First-principles data

Formula; Space group; Case; Method; Remark; Result
hexagonal BiCa (10-10); P6_3/mmc; 8.4 Å film; r2SCAN; doubtful; density of states within about 0.2 eV of the Fermi energy 0.252 states/eV per atom
Ba3ScPb2O9; P-3m1; -; PBEsol; -; density of states within about 0.4 eV of the Fermi energy 0.673 states/eV per atom
Zr3Pt3AlGa2; Amm2; -; r2SCAN; doubtful: the cell and its end members may not have kept one structure; energy of mixing ΔE_mix (reference states: ZrPtGa and ZrPtAl, both in space group P-62m) 0.374 meV/atom
orthorhombic Bi2CuCsS4; Cmcm; Cl_{S} (next to 2 Cu), 12.5% Cl; r2SCAN; -; "cell length a 4.104 angstrom; unit-cell edge length b 14.52 angstrom; lattice parameter c 14.78 angstrom; mean dopant–neighbour distance over the 2 closest atoms 2.541 angstrom; volumetric strain based on volume per atom 5.134 %"
rhombohedral ReSc6O12 (10-11); R-3; 11.7 Å film; PBEsol; -; E_vac − E_VBM 4.6 eV
AgGe2AsP2; Cc; -; PBEsol; -; average volume per atom 22 Å³ per atom
tetragonal CoRhP (100); P4/nmm; 8.7 Å film; r²SCAN+rVV10; -; surface energy γ 2.5 J m⁻²
trigonal Au3CsS2; P-3m1; Cl_{S}, 1 in 12; LDA; doubtful: it includes the strain energy of another functional's geometry; substitution energy E_sub 1.0 eV
orthorhombic NbTi3 (010); Amm2; 6.3 Å film; PBEsol; -; work function φ 3.5 eV
tetragonal Ga3Ti2; P4/m; -; vdW-DF3-opt1; doubtful: it includes the strain energy of another functional's geometry; E_form -0.5 eV/atom
tetragonal Zn2ScLa (110); P4/mmm; 9.7 Å film; PBEsol; -; theoretical energy gap 0.0 eV
rhombohedral Sc2GeSe4; R3m; neutral V_{Sc} (site 2 of 2), 28-atom cell, from the pure elements; LDA; doubtful: it includes the strain energy of another functional's geometry; formation energy E_f 4.3 eV
Ti4AlSiC2; P-6m2; (11-20) surface, 7.6 Å film; HSE06; doubtful: it includes the strain energy of another functional's geometry; surface energy γ 2.6 J m⁻²
rhombohedral AgPd3Ca2; R-3m; Y_{Ca}, 25% Y; r²SCAN+rVV10; -; density of states within about 0.4 eV of the Fermi energy 0.396 states/eV per atom
VRh; Cmmm; (100) surface, 11.5 Å film; PBEsol; -; density of states within about 0.2 eV of the Fermi energy 1.222 states/eV per atom
orthorhombic AlAuCa; Pnma; neutral Au_{i}, 24-atom cell, from the pure elements; r2SCAN; -; formation energy E_f 1.2 eV